Computed values

AMSET without the carriers' screening of phonons (r2SCAN's bands fitted to HSE06's, with spin-orbit coupling) run on Ba₃AlP₃ in Cmce, temperature: 600, bands: hse06, carriers: holes, doping: 19 finished: AMSET thermopower at 600 K for 10¹⁹ cm⁻³ hole doping = 456 uV/K, peak thermoelectric power factor (PF) for holes calculated with AMSET at 600 K = 4.0 μW/(cm K²), maximum p-type power factor along the best axis at 600 K from AMSET = 6.4 μW/(cm K²), AMSET p-type PF_best/PF_worst at 600 K and the optimal doping for the best axis = 11.1, peak p-type ZT at 600 K with an assumed lattice thermal conductivity = 0.22
AMSET without the carriers' screening of phonons (r2SCAN's bands fitted to HSE06's, with spin-orbit coupling) run on InTe in P6₃/mmc finished: AMSET thermopower at 600 K for 10¹⁹ cm⁻³ hole doping = 269 uV/K, Fröhlich scattering rate for holes in the pristine material at 600 K = 70.8 per ps, ratio of POP to total scattering rate for holes in the pristine crystal at T = 600 K = 88 %
AMSET without the carriers' screening of phonons (r2SCAN's bands fitted to HSE06's, with spin-orbit coupling) run on AgCuAl2S4 in I-4, temperature: 600, bands: hse06, carriers: holes, doping: 19 finished: AMSET thermopower at 600 K for 10¹⁹ cm⁻³ hole doping = 559 uV/K, peak thermoelectric power factor (PF) for holes calculated with AMSET at 600 K = 6.6 μW/(cm K²), maximum p-type power factor along the best axis at 600 K from AMSET = 6.8 μW/(cm K²), AMSET p-type PF_best/PF_worst at 600 K and the optimal doping for the best axis = 1.1, peak p-type ZT at 600 K with an assumed lattice thermal conductivity = 0.33
AMSET without the carriers' screening of phonons (r2SCAN's bands fitted to HSE06's, with spin-orbit coupling) run on chalcopyrite CuAlTe₂, temperature: 600, bands: hse06, carriers: holes, doping: 19 finished: AMSET thermopower at 600 K for 10¹⁹ cm⁻³ hole doping = 372 uV/K, peak thermoelectric power factor (PF) for holes calculated with AMSET at 600 K = 24.6 μW/(cm K²), maximum p-type power factor along the best axis at 600 K from AMSET = 25.0 μW/(cm K²), AMSET p-type PF_best/PF_worst at 600 K and the optimal doping for the best axis = 1.1, peak p-type ZT at 600 K with an assumed lattice thermal conductivity = 0.84
AMSET without the carriers' screening of phonons (r2SCAN's bands fitted to HSE06's, with spin-orbit coupling) run on ordered GeSe₀.₅S₀.₅ in P-1 finished: AMSET thermopower at 600 K for 10¹⁹ cm⁻³ hole doping = 431 uV/K, Fröhlich scattering rate for holes in the pristine material at 600 K = 122.1 per ps, ratio of POP to total scattering rate for holes in the pristine crystal at T = 600 K = 89 %, σ (p = 10¹⁹ cm⁻³, 600 K, AMSET) = 19 S/cm
AMSET without the carriers' screening of phonons (r2SCAN's bands fitted to HSE06's, with spin-orbit coupling) run on Zn₂Sn₂Sb₃P in C2 finished: AMSET thermopower at 600 K for 10¹⁹ cm⁻³ hole doping = 283 uV/K, Fröhlich scattering rate for holes in the pristine material at 600 K = 15.4 per ps, ratio of POP to total scattering rate for holes in the pristine crystal at T = 600 K = 79 %, σ (p = 10¹⁹ cm⁻³, 600 K, AMSET) = 287 S/cm
AMSET without the carriers' screening of phonons (r2SCAN's bands fitted to HSE06's, with spin-orbit coupling) run on chalcopyrite AgAlS₂, temperature: 600, bands: hse06, carriers: holes, doping: 19 finished: AMSET thermopower at 600 K for 10¹⁹ cm⁻³ hole doping = 604 uV/K, peak thermoelectric power factor (PF) for holes calculated with AMSET at 600 K = 9.5 μW/(cm K²), maximum p-type power factor along the best axis at 600 K from AMSET = 11.9 μW/(cm K²), AMSET p-type PF_best/PF_worst at 600 K and the optimal doping for the best axis = 2.5, peak p-type ZT at 600 K with an assumed lattice thermal conductivity = 0.50
AMSET without the carriers' screening of phonons (r2SCAN's bands fitted to HSE06's, with spin-orbit coupling) run on orthorhombic SiAs₂ finished: AMSET thermopower at 600 K for 10¹⁹ cm⁻³ hole doping = 336 uV/K, Fröhlich scattering rate for holes in the pristine material at 600 K = 15.3 per ps, ratio of POP to total scattering rate for holes in the pristine crystal at T = 600 K = 50 %